formula	functional	remark	result
RuGa2(010) covered by Li(111)	r2SCAN+rVV10	this method failed a lab check: work of separation	separation work 2.57 J/m²
PaIr3(111) covered by Li(111), coincidence cell 2	r2SCAN+rVV10	-	separation work 2.36 J/m²; shortest distance across the interface 2.55 Å; contact potential -1.54 eV
Cmcm Nb2B3(010) on F-43m CdS(110)	r2SCAN+rVV10 with HSE06 band edges	this method failed a lab check: a barrier's change between two metals on one substrate	electron barrier height 0.0268 eV; hole barrier height 2.08 eV
Mg2NF(100) covered by SiO2(101) (P41212)	r2SCAN+rVV10	-	separation work 2.40 J/m²; shortest distance across the interface 1.65 Å; interface dipole potential step ΔV 3.84 eV
Fm-3m Rb2S(111) on R-3m Bi2Se3(0001)	r2SCAN+rVV10	-	separation work 0.237 J/m²; shortest distance across the interface 3.35 Å; interface dipole potential step ΔV -1.69 eV
Cu(110) covered by B13C2(01-12), coincidence cell 4	r2SCAN+rVV10	-	separation work 3.26 J/m²; shortest distance across the interface 1.95 Å; contact potential 0.871 eV
Pbcn Mo2C(010) on P42/n Ag4SiO4(110)	r2SCAN+rVV10	this method failed a lab check: work of separation	separation work 2.88 J/m²
SrF2(110) deposited on cubic CdS(110)	r2SCAN+rVV10 with HSE06 band edges	-	valence band offset of SrF2 with respect to CdS -3.56 eV; conduction band offset of SrF2 with respect to CdS 3.40 eV